DFT results

| formula | symmetry | system | functional | remark | result |
|---|---|---|---|---|---|
| C40 tungsten disilicide | - | point defect Y(W), sublattice concentration 1/9 | r2SCAN meta-GGA | - | substitution energy 1.38 eV |
| Pd₆In₃Sn₅ | Cm | - | DFT (PBEsol) | - | formation enthalpy -0.46 eV atom⁻¹ |
| RbAgZnS2 | Cmme | - | PET-MAD-S 1.6 (machine-learned potential) | - | bulk modulus B 23 GPa |
| Co₄PtNi₂(112̄0) slab | R3m | 6.4 Å thick | r2SCAN meta-GGA | doubtful | DOS spin polarization near E_F -69.18 % |
| Sn₃PtS₅Te₃ | Cm | - | rVV10 | - | density of states within about 0.4 eV of the Fermi energy 0.236 states/eV per atom |
| BaAuZnIn | R3m | (11-20) surface, 9.1 Å film | DFT-LDA | doubtful: it includes the strain energy of another functional's geometry | surface formation energy 0.94 J m-2 |
| Na₃LiB₄C₄ | P6̄m2 | - | HSEsol | - | atomic volume 9.0 Å³/atom |
| MgLaSb₂ | P4/nmm | - | HSEsol | - | density of states within about 0.4 eV of the Fermi energy 0.377 states/eV per atom |
| Mg₂AgInS₄(0 1 0) slab | Cm | 8.1 Å thick | r2SCAN meta-GGA | - | IP 5.89 eV |
| Ba₄Pd₄LiAg₃Zn₄ | R3m | - | r²SCAN+D3(BJ)-ATM | - | atomic volume 24.3 Å³/atom |
| Ni3Sn2 | C2/m | - | DFT-LDA | - | density of states within about 0.4 eV of the Fermi energy 0.573 states/eV per atom |
| Mg₂PdSn₂ | - | (101) slab, thickness ≈ 9 Å, indices referred to the ordered cell | r2SCAN meta-GGA | - | work function 3.78 eV |